Calculated properties

When a TiAl/Ge (111) Schottky junction is calculated with DFT (r2SCAN), the interfacial energy is 0.26 J m-2. We ran HSE06+SOC on the In<sub>0.5</sub>Al<sub>0.125</sub>Ga<sub>0.375</sub>P/GaAs heterojunction grown on GaAs(110) and found that its conduction-band edge of the second layer above that of the first layer is -0.241 eV, its valence-band edge of the first layer above that of the second layer is -0.536 eV, its theoretical energy gap of the first layer is 2.082 eV and its theoretical energy gap of the second layer is 1.304 eV. When I4/mmm Pt<sub>2</sub>Si (100) grown on R-3m CuFeO<sub>2</sub> (01-12) is calculated with r2SCAN+rVV10 (remark: this method failed a lab check: work of separation), the work of separation is 1.32 J m-2. When the Pb (111)–polar orthorhombic hafnia-structured ZrO<sub>2</sub> (100) interface is calculated with r2SCAN+rVV10 with HSE06 band edges, the barrier height Φ<sub>Bn</sub> is 1.23 eV. We ran r2SCAN with hybrid band edges on a film of a-Y<sub>0.7</sub>Ta<sub>0.3</sub>O<sub>1.8</sub> on GaN (remark: a learned potential made the glass; this method failed a lab check: barrier for electrons) and found that its conduction band discontinuity (insulator minus the semiconductor) is 1.446 eV. When the MgS<sub>0.375</sub>Se<sub>0.625</sub>/ZnSe<sub>0.1875</sub>Te<sub>0.8125</sub> heterojunction grown on InP(110) is calculated with HSE06+SOC, the conduction-band edge of the second layer above that of the first layer is 0.198 eV, the valence-band edge of the first layer above that of the second layer is -1.943 eV, the theoretical energy gap of the first layer is 3.640 eV and the theoretical energy gap of the second layer is 1.895 eV. When P42/mnm TiO2(110) on P63/mmc BN(0001) is calculated with r2SCAN+rVV10 with HSE06 band edges, the valence-band edge of the film above that of the substrate is -1.45 eV and the conduction-band edge of the film above that of the substrate is -3.59 eV. We ran r2SCAN with hybrid band edges on a film of a-Al<sub>0.7</sub>Mg<sub>0.3</sub>O<sub>0.98</sub>N<sub>0.25</sub> on GaN (remark: a learned potential made the glass) and found that its valence band discontinuity (barrier for holes from the semiconductor into the insulator) is 0.807 eV. When an α-FeSi<sub>2</sub>/β-Ga<sub>2</sub>O<sub>3</sub> (-201) Schottky junction is calculated with DFT (r2SCAN), the interfacial energy is -1.49 J m-2. When Ge(001)/NiGe(001) heterointerface with Ga atoms occupying Ge sites (1.03·10¹⁴ at./cm²) is calculated with hybrid DFT (HSE06) (remark: the Fermi level reaches a band edge; a coarse k-mesh; an idealized interface; the same calculation in r2SCAN failed its lab check), the change in n-type Schottky barrier height (doped − undoped) is -0.03 eV. We ran r2SCAN+rVV10 on Pm-3m NbIr<sub>3</sub> (100) grown on I4/mcm SrS<sub>2</sub> (001) (remark: this method failed a lab check: work of separation) and found that its work of separation is 3.51 J m-2. When Ti<sub>3</sub>SiC<sub>2</sub>(0001)/4H-SiC(0001) contact with Pt replacing Ti at the interface (3.05·10¹⁴ at./cm²) is calculated with DFT (r2SCAN) (remark: the cell has a built-in field; an idealized interface; this method failed its lab check on Si and Ge), the Schottky barrier height for electrons is 0.59 eV and the Φ<sub>Bp</sub> is 2.01 eV. When I-42d AgInS<sub>2</sub> (110) grown on I-42d AgGaSe<sub>2</sub> (110), lattice match 3 is calculated with r2SCAN+rVV10, the work of separation is 0.51 J m-2, the min. cross-interface atomic distance is 2.35 Å and the interface dipole energy is -0.09 eV. When the interface between largely disordered Cr<sub>3</sub>Zr and a-ZrO<sub>2</sub> is calculated with DFT (r2SCAN) (remark: a learned potential made the glass), the vacuum work function of the separated metal slab is 3.655 eV and the unrelaxed work of separation is 4.162 J m-2. We ran r2SCAN+rVV10 with HSE06 band edges on Pm-3m FeNi<sub>3</sub> (110)/R-3m B<sub>6</sub>O (01-12) (remark: this method failed a lab check: a barrier's change between two metals on one substrate) and found that its barrier height Φ<sub>Bn</sub> is 1.13 eV and its barrier height Φ<sub>Bp</sub> is 1.67 eV. We ran DFT (r2SCAN) on a film of a-Sr<sub>0.6</sub>Ti<sub>0.4</sub>O<sub>1.02</sub>N<sub>0.25</sub> on 4H-SiC (remark: a learned potential made the glass) and found that its density of the dielectric is 3.939 g/cm³ and its electronic dielectric constant of the gate insulator is 3.736. We ran r2SCAN+rVV10 on P2<sub>1</sub>/m HfSe<sub>3</sub> (001) grown on P-4m2 Ga<sub>2</sub>AsP (001) [zincblende (100)] and found that its work of separation is 0.28 J m-2, its smallest cross-interface atomic separation is 2.56 Å and its interface dipole potential is 0.12 eV. When P4bm Ba2TiSi2O8(100) on Cmc21 Bi2GeO5(110) is calculated with r2SCAN+rVV10 with HSE06 band edges, the valence-band edge of the film above that of the substrate is -1.19 eV. We ran r2SCAN+rVV10 with HSE06 band edges on P6/mmm TiB<sub>2</sub> (0001)/Fd-3m MgSc<sub>2</sub>S<sub>4</sub> (100) (remark: this method failed a lab check: a barrier's change between two metals on one substrate) and found that its barrier height Φ<sub>Bn</sub> is 0.23 eV and its barrier height Φ<sub>Bp</sub> is 2.38 eV. When VN on diamond(001) is calculated with r2SCAN with HSE06 band edges (remark: this method failed its lab check), the barrier height Φ<sub>Bn</sub> is 4.34 eV and the barrier height Φ<sub>Bp</sub> is 0.96 eV. We ran r2SCAN+rVV10 on Fdd2 Y<sub>3</sub>Ge<sub>5</sub> (011) grown on Cm InGa<sub>3</sub>N<sub>4</sub> (010) [wurtzite (11-20)] and found that its smallest cross-interface atomic separation is 1.95 Å and its interface dipole potential is -0.03 eV. When amorphous La0.9Y0.1O1.5 on Si is calculated with dielectric-dependent PBE0 (remark: a learned potential made the glass; this method failed its lab check), the theoretical E<sub>g</sub> of the dielectric is 5.125 eV. We ran r2SCAN with HSE06 band edges on Hf3Si2 on GaP(001) (remark: this method failed a lab check: a barrier's change between two contacts on one III–V crystal; this method failed a lab check: a barrier's change between two nitrides or other such compounds on Si or Ge) and found that its barrier height Φ<sub>Bn</sub> is 1.19 eV and its barrier height Φ<sub>Bp</sub> is 1.04 eV. When Pm-3n V<sub>3</sub>Sb (111)/P-3m1 La<sub>2</sub>O<sub>2</sub>S (0001) is calculated with r2SCAN+rVV10 with HSE06 band edges (remark: this method failed a lab check: a barrier's change between two metals on one substrate), the barrier height Φ<sub>Bn</sub> is 0.80 eV and the barrier height Φ<sub>Bp</sub> is 3.28 eV.